[DFT (r2SCAN)] NbSSe in R3m (remark: doubtful): electronic density of states near the Fermi level (within about 0.4 eV) = 0.676 states/eV per atom